Computed values

According to r2SCAN meta-GGA, Y3LaN4 in #13 (remark: has imaginary modes; without LO-TO splitting) has an ω_max(Γ) of 553 cm^-1.

At the r2SCAN meta-GGA level, SnTiF6 in #15 (remark: without LO-TO splitting) shows an ω_max(Γ) of 638 cm^-1.

At the r2SCAN+rVV10 level, Ca2BaSb2 in #164 (remark: without LO-TO splitting) shows an ω_max(Γ) of 189 cm^-1.

At the r2SCAN+rVV10 level, Al2Te5 in Cmc21 (remark: without LO-TO splitting) shows an ω_max(Γ) of 385 cm^-1.

At the r2SCAN+U level, Mn2FeO5 in Cmcm (remark: has imaginary modes; without LO-TO splitting) shows an ω_max(Γ) of 766 cm^-1.

According to r2SCAN+rVV10, AuLaSrSeS2 in #63 (remark: without LO-TO splitting) has an ω_max(Γ) of 268 cm^-1.

According to r2SCAN+rVV10, dashkovaite (magnesium formate dihydrate) (remark: without LO-TO splitting) has an ω_max(Γ) of 3478 cm^-1.

At the r2SCAN+U level, AlFe2YSr2O7 in #46 (remark: without LO-TO splitting) shows an ω_max(Γ) of 819 cm^-1.

At the r2SCAN meta-GGA level, GaCe3 in #221 (remark: has imaginary modes; without LO-TO splitting) shows an ω_max(Γ) of 123 cm^-1.

At the r2SCAN+U level, Sr2NiB2O6 in #12 (remark: without LO-TO splitting) shows an ω_max(Γ) of 1258 cm^-1.

At the r2SCAN+rVV10 level, niobium oxytribromide (NbOBr3) in #113 (remark: without LO-TO splitting) shows an ω_max(Γ) of 619 cm^-1.

At the r2SCAN+U level, K5Ti3F14 in P4/mnc (remark: without LO-TO splitting) shows an ω_max(Γ) of 590 cm^-1.

According to r2SCAN meta-GGA, Ag2SiS3 in P21/c (remark: without LO-TO splitting) has an ω_max(Γ) of 592 cm^-1.

At the r2SCAN+rVV10 level, BiMg2CaP in #156 (remark: without LO-TO splitting) shows an ω_max(Γ) of 299 cm^-1.

At the r2SCAN meta-GGA level, RhCa4O6 in #167 (remark: without LO-TO splitting) shows an ω_max(Γ) of 617 cm^-1.

According to r2SCAN meta-GGA, RbSn2(AsO4)3 in R-3c (remark: has imaginary modes; without LO-TO splitting) has an ω_max(Γ) of 1008 cm^-1.